According to r2SCAN, VGaAl2 (space group I4/mmm) has an electron-phonon resistivity at 300 K of 20 μΩ cm.

At the r2SCAN level, B1 scandium monoselenide shows an electron-phonon resistivity at 300 K of 65 μΩ cm.

At the r2SCAN level, InSb2Te4 (space group R-3m) shows an electron-phonon resistivity at 300 K of 260 μΩ cm.

At the r2SCAN level, delta-AuSn (space group P63/mmc) shows an electron-phonon resistivity at 300 K of 12 μΩ cm. Experiment gives it a resistivity of 11.1 μΩ cm (298 K).

According to PBEsol, Mn2FeGe3 (space group Cmmm) has an electron-phonon resistivity at 300 K of 12 μΩ cm.

According to r2SCAN, zirconium diphosphide (ZrP2) (space group Pnma) has an electron-phonon resistivity at 300 K of 40 μΩ cm.

At the r2SCAN level, ZrNi2Al5 (space group I4/mmm) shows an electron-phonon resistivity at 300 K of 14 μΩ cm.

According to r2SCAN, G-phase Ti6Ni7Al16 has an electron-phonon resistivity at 300 K of 61 μΩ cm.